Calculated properties

## low quartz (SiO2), Hf substitutional on Si paired with a N substitutional on O, global-minimum configuration found for each charge state
r2SCAN results
remark: depends on the cell's size; its two charges lie on unlike sites or axes; not checked against measurements
pressure coefficient of the transition level's height above the valence band (+2/+1): 70 meV/GPa
pressure coefficient of the transition level's depth below the conduction band (+2/+1): 23 meV/GPa

## amorphous In-Ga-Zn-O (In:Ga:Zn = 3:1:1), O atom (bonded to 1 In, 1 Ga and 1 Zn at 1.82 to 2.11 Å), pristine structure from quench run 7
r2SCAN results
remark: such values missed their lab check; a learned potential made the glass
quadrupole coupling C_Q of ¹⁷O: 5.17 MHz
field-gradient asymmetry η: 0.85

## CH3CH2OH* dissociation into CH3CH2O* + H* on the Mo(110) surface at an acac coverage of 2.3 nm⁻², 1.75 nm² cell, acac: acetylacetonate
r2SCAN+rVV10//rev-vdW-DF2 results
remark: the same calculation in rev-vdW-DF2 missed its lab check on clean surfaces' barriers; the layer has a lower arrangement that the search missed; the barrier may be too high, as the path starts above the reactants' lowest state; the clean surface's cell may differ in width
energy of the transition state less that on the clean surface, both relative to the gas: 0.34 eV

## the reaction Al(CH3)2Cl* → Al(CH3)2* + Cl* on Al-terminated RuAl(100) precovered with 5.6 Cl per nm², 1.07 nm² cell
harmonic transition-state theory on rev-vdW-DF2 results
remark: this method missed its lab check on clean surfaces' barriers; the search may have missed a lower arrangement of the layer; only an estimate, as no saddle converged; may be too fast, as any rise to the separated fragments isn't counted
log10 of the forward rate constant in s⁻¹ (200 °C): 1.5
log10 of the forward rate constant in s⁻¹ (300 °C): 3.5
log10 of the forward rate constant in s⁻¹ (400 °C): 4.9

## aqueous cleavage of the Si-O bond of SiF3-OAl(OH)3⁻ (a cluster model of a silicate of Al) by water, microsolvated by 3 additional waters, in pure water, associative channel
ωB97M-V/SMD//B3LYP-D4 results
remark: this method missed its lab check; in ωB97M-V/SMD it lies below a neighboring minimum, so is no barrier from that side; includes the metal's uptake of water; the metal may hold too few waters; forms with a further bridge, which can be much lower, were left out
Gibbs energy of the fifth transition state relative to the separated reactants (H transfer, 25 °C): 29.9 kJ/mol

## alpha-Al2O3, Ca substitutional on Al paired with a Zr substitutional on Al, charge +1, spin 1/2, about C1 symmetry, nucleus: O with 4 Al at 1.87 to 2.19 Å and 1 O at 2.12 Å, with the most spin
PBEsol on HSE06 geometries results
isotropic ¹⁷O hyperfine coupling a: -35.4 MHz
axial ¹⁷O hyperfine coupling b (A∥ = a + 2b): -64.1 MHz
quadrupole coupling eQVzz/h of ¹⁷O: -6.03 MHz
net spin on the atom (in its Voronoi cell): 0.397 electrons

## F⁻-mediated splitting of Ti(OH)3-OTi(OH)3 (TiO2 model cluster) at its Ti–O bond under aqueous conditions, 3 added explicit waters, c(etchant) = 1 mol/L, via initial addition of the new group to the metal
ωB97M-V/C-PCM//B3LYP-D4 results
remark: this method missed its lab check; includes the metal's uptake of water; the metal may hold too few waters; forms with a further bridge, which can be much lower, were left out
Gibbs energy of the first transition state relative to the separated reactants (Ti-F forms, 25 °C): -3.2 kJ/mol
Gibbs energy of the second transition state relative to the separated reactants (Ti-O breaks, 25 °C): 20.8 kJ/mol
Gibbs energy of the product complex relative to the separated reactants (25 °C): -7.5 kJ/mol

## 3C-SiC, P substitutional on Si paired with the Si vacancy, 3C polytype, charge state -1, S = 1, approximately Cs symmetry
DD-PBE0 on HSE06 geometries results
remark: such values missed their lab check; not corrected for spin contamination; values under 150 MHz may be the supercell's
zero-field splitting D (spin-spin part only): 1852 MHz
size of the zero-field splitting E (spin-spin part only): 53 MHz

## LiF surface with (100) orientation, reaction Li(THF)* + F* → Li vacancy + LiF(THF)(g) at a top Li atom (originally bonded to 5 F), periodic surface cell, 1.18 nm² in area
ωB97M-V//r2SCAN+rVV10 results
remark: not checked against measurements
desorption energy of the etch product: 3.72 eV

## ferroelectric orthorhombic ZrO2, Zn substitutional on Zr
G0W0 from r2SCAN + r2SCAN relaxation energies results
remark: the host's gap may be too narrow; the carriers probably lie mostly on the host's atoms; a doubtful quasiparticle; not converged with the cell's size; not checked against measurements
transition level above valence band (+2/0): 0.88 eV

## glassy GeO2, one Ar atom, min.-energy site, 1 cell, d(center–nearest atom) = 3.25 Å in pristine glass, min. contact d(Ar···O) = 3.29 Å
r2SCAN+rVV10 results
remark: not checked against measurements; a learned potential made the glass
solution energy (from the free gas, negative if bound): -0.31 eV
zero-point correction to the solution energy: 0.01 eV

## interstitial O in the near-interface region of the Al2O3/Ga-terminated GaAs(001) system, 2.4 Å into the GaAs from interface 2, the lower cation-terminated (001) face of GaAs against Al2O3, bonded to 1 As + 1 Ga at charge 0, bonded to 4 Ga at charge -2
HISS results
remark: one site in one model; one charge is only metastable; its depth differs with its charge; the same calculation in HSE06 missed its lab check
transition level above valence band of GaAs (0/-1): 3.33 eV
transition level above valence band of GaAs (0/-2): 1.80 eV

## C [Fd-3m, no. 227], substitutional Nb dopant, charge 0, spin 1/2, about D2d symmetry, nucleus: C with 4 C at 1.50 to 1.56 Å, 2.57 Å from the atom with the most spin, mean of 4 alike
HSE06 results
principal ¹³C hyperfine value (smallest in size): 0.65 MHz
principal ¹³C hyperfine value (middle in size): -1.22 MHz
principal ¹³C hyperfine value (largest in size): -2.09 MHz
core-polarization part of the isotropic ¹³C hyperfine coupling: -0.15 MHz

## bare Rh(111) surface, surface Rh atom (bonded to 9 Rh, and to Cl and Ga of the adsorbate; 0.1 Å above the adsorbate-free surface's top heavy atom) beside reacted GaCl3 (split into ClGa (on Rh) and 2 × Cl (on Rh)), adsorbed at a surface density of 1.01 × 10¹⁴ per cm²
RPBE ΔSCF on r2SCAN+rVV10 geometries results
remark: its lab check passed, but had no case like this; other products may be lower
core-level Rh 3d5/2 binding energy (from the Fermi level, calibrated to one measured line): 306.87 eV
core-level Rh 3d5/2 binding-energy shift (relative to the substrate's own line): -0.35 eV

## N on O's site in amorphous In-Ga oxide (In:Ga = 1:5), mean over sites
DD-PBE0 results
remark: a learned potential made the glass; not checked against measurements, and a related check on crystals missed; a single hole may be bound too weakly
effective correlation energy U: 0.24 eV

## BiSbTe3 [P2/m, no. 10], Cr interstitial, ordered phase of the alloy
r2SCAN+rVV10 with HSE06 band edges results
remark: a lower state may be missing; a further charge may be stable; a charge may not be stable; this method missed its lab check
highest stable charge: 2 e

## CuI [F-43m, no. 216], fully relaxed (111)[-1-12] shear deformation
r2SCAN results
strain energy (at 1.4% shear strain): 0.2 meV/atom
strain energy (at 3.5% shear strain): 1.2 meV/atom
strain energy (at 7% shear strain): 5.1 meV/atom
strain energy (at 10.5% shear strain): 11.8 meV/atom
strain energy (at 14% shear strain): 21.6 meV/atom
strain energy (at 17.5% shear strain): 34.7 meV/atom

## reduction [WOF2(OH)2]⁻ + H2O + H⁺ + e⁻ = [WF2(OH)3(H2O)]⁻ in aqueous solution
PBE0-D3(BJ)/SMD//B3LYP-D4 with no outer waters results
remark: the same calculation in ωB97M-V/SMD missed its lab check; the method's mean absolute error on like measurements is 0.38 V
standard reduction potential vs SHE: -1.19 V

## InP [F-43m, no. 216], F_i at the In-terminated core of the 30° Shockley partial, Burgers vector 1/6⟨112⟩, line along ⟨110⟩, glide plane (111), core structure: glide set, with its core atoms paired along the line, one defect per 16.7 Å of line
r2SCAN results
remark: this method missed its lab check in Si; includes the potential of a charged line, which depends on the cell
binding energy to the dislocation (positive if they attract, Fermi level 0.56 eV above the valence band): 1.61 eV
binding energy to the dislocation (positive if they attract, Fermi level 1.01 eV above the valence band): 0.71 eV

## m-HfO2(001), aminated, with bridging NH2 and bridging OH densities of 3.8 and 3.8 per nm² respectively, band of the twist of NH2 bonded to two Hf (mixed with the wag of NH2 bonded to two Hf; 3 modes per cell) at the reacting site before the step N-H* + HfCl4 → N-HfCl3* + HCl, computational cell 1.1 nm² in area
PBEsol results
remark: not checked against measurements; rough, from few k-points
infrared intensity (per cell, summed over both in-plane directions): 120 km/mol

## an O vacancy with added NH near the interface of orthorhombic HfO2(100) on amorphous SiO2, 0.3 Å into the orthorhombic HfO2 from interface 1
HISS results
remark: one site in one model; a metastable level in HSE06; a nearby site is lower; a lower state of another sort isn't counted; includes a wider rearrangement of the stack; its depth differs with its charge; the same calculation in HSE06 missed its lab check
transition level above valence band of orthorhombic HfO2 (+2/+1): 2.68 eV

## clean platinum (111) surface, ordered monolayer of the thiol C10H5F17S (R-SH → RS* + ½ H2, R = 1H,1H,2H,2H-perfluorodecyl), packing density 3.75 molecules/nm², 1 per supercell
optB88-vdW on rev-vdW-DF2 geometries results
remark: this kind of calculation missed its lab check; such changes were mostly too negative; noisy by about 0.05 eV
change in work function on coating: -0.42 eV

## non-crystalline Ga-Zn oxide of metal composition Ga:Zn = 2:1, O atom (neighbours Ga at 1.89 Å (which has 4 O), Ga at 1.91 Å (4 O), Ga at 1.96 Å (5 O); 2.47 Å from the defect) at an O vacancy (charge +2; the missing O was bonded to 3 Ga; nearest metals Ga at 2.2 Å, Ga at 2.2 Å, Ga at 2.8 Å, Ga at 3.3 Å and Zn at 3.4 Å), broadening = 1 eV, energy calibrated to expt. ZnO peak
r2SCAN with half a core hole results
remark: not checked against measurements; a learned potential made the glass; includes a lasting rearrangement of the glass
peak cross-section of the O K-edge absorption (1st of 3 peaks): 1.02 Mb
peak cross-section of the O K-edge absorption (2nd of 3 peaks): 0.97 Mb
peak cross-section of the O K-edge absorption (3rd of 3 peaks): 0.87 Mb

## bare Co(0001) surface, C atom (in CH3N; bonded to 3 H and N) of the adsorbed product of the step NMe2* → NMe* + CH3* (earlier: NMe2 is adsorbed alone), adsorbed at a surface density of 1.19 × 10¹⁴ per cm²
r2SCAN+rVV10 results
remark: the product may have lower forms
bond length C-H: 1.09 Å
bond length C-N: 1.45 Å
height above the adsorbate-free surface's top heavy atom: 2.8 Å

## rutile SnO2 [P4_2/mnm, no. 136], N substitutional on O paired with a Zn substitutional on Sn, charge 0, spin 1/2, about C1 symmetry, nucleus: Zn with 5 O at 1.92 to 2.22 Å, part of the defect, 2.46 Å from the atom with the most spin
r2SCAN on HSE06 geometries results
remark: the isotropic part lacks core polarization
isotropic ⁶⁷Zn hyperfine coupling a: -9.71 MHz
axial ⁶⁷Zn hyperfine coupling b (A∥ = a + 2b): -2.41 MHz

## amorphous In-Ga-Zn oxide (In:Ga:Zn = 1:1:4), O atom (bonded to 1 Ga and 3 Zn; 3.88 Å from the defect) at interstitial H (charge -1; as a hydroxyl; nearest metals Zn at 2.4 Å, Ga at 2.6 Å, Zn at 2.6 Å, Ga at 2.7 Å and Zn at 2.8 Å)
r2SCAN results
remark: not checked against measurements; a learned potential made the glass; the structure isn't a minimum in HSE06; it may ionize in a larger cell; metals trap two of the electrons, and in HSE06 such forms are almost never as stable as charge +1; includes a lasting rearrangement of the glass; without the cell's charged background, about 0.2 eV higher per unit of positive charge; with the core hole its sign may differ
initial-state O 1s binding-energy shift (relative to its element's mean in the defect-free film): 0.17 eV
initial-state O 1s binding-energy shift (relative to the same atom without the defect): -0.05 eV

## amorphous In-Ga-Zn-O (In:Ga:Zn = 4:1:1), O atom (bonded to 4 In; 2.76 Å from the defect) at an O vacancy (charge 0; the missing O was bonded to 3 In; nearest metals In at 1.5 Å, In at 2.3 Å, In at 2.8 Å, In at 3.8 Å and In at 3.9 Å)
LAK on r2SCAN geometries results
remark: such values missed their lab check; a learned potential made the glass; includes a lasting rearrangement of the glass; the sign means little, as η is near 1
quadrupole coupling C_Q of ¹⁷O: -1.97 MHz

## the reaction Ru(CH2CHCHCH2)(PhEt)(g) → Ru(s) + cyclo[C(CHCH2)CHCHCHCHCH](g) + 2 C2H4(g), PhEt: ethylbenzene
ωB97M(2) with measured sublimation enthalpies results
remark: the same calculation in ωB97M-V missed its lab check
reaction enthalpy at 298 K: 1.07 eV

## an O vacancy near the interface of HfSiO4 on Si(001), 2.7 Å into the amorphous HfSiO4 from interface 1, the upper (001) face of Si against HfSiO4, total charge 0, reaction: the O vacancy + H2 → 2 H on its cations
RPBE results
remark: one path at one site in one model; not checked against measurements
energy of the initial state relative to the neutral site alone and H2 in the gas: 0.48 eV
energy of the transition state relative to the neutral site alone and H2 in the gas: 1.23 eV

## H–Si(111) (one H on each surface Si), ordered monolayer of the alkene C8H7F9 (Si-H* + R-CH=CH2 → Si-CH2CH2R*, R = 1H,1H,2H,2H-perfluorohexyl), packing density 2.23 molecules/nm², 2 per supercell
optB88-vdW on rev-vdW-DF2 geometries results
remark: not checked against measurements
reaction energy per molecule (from the uncoated surface and the gas, negative if favourable): -2.06 eV

## reaction Ni(tmeda)Cl* + Al(CH3)3Cl* → Ni(tmeda)(CH3)Cl* + Al(CH3)2Cl* on Al/Ni-terminated NiAl(110), tmeda: tetramethylethylenediamine
harmonic transition-state theory on RPBE//rev-vdW-DF2 results
remark: a lower minimum lies just before the saddle; only an estimate, as no saddle converged; further bonds break past the saddle
log10 of the forward rate constant in s⁻¹ (200 °C, per site at unit coverages): -3.7
log10 of the forward rate constant in s⁻¹ (300 °C, per site at unit coverages): -0.9
log10 of the forward rate constant in s⁻¹ (400 °C, per site at unit coverages): 1.1

## amorphous In-Ga-Zn-O (In:Ga:Zn = 1:3:2), O atom (bonded to 2 Ga and 1 Zn; 3.56 Å from the defect) at an O vacancy holding one H (charge -1; as H on metal; the missing O was bonded to 2 Ga and 2 Zn; nearest metals Ga at 1.8 Å, Zn at 2.2 Å, Ga at 2.4 Å, Zn at 3.3 Å and Ga at 3.6 Å)
HSE06 on r2SCAN geometries results
remark: such values missed their lab check; a learned potential made the glass; metals trap two of the electrons, and in HSE06 such forms are almost never as stable as charge +1
quadrupole coupling C_Q of ¹⁷O: -2.78 MHz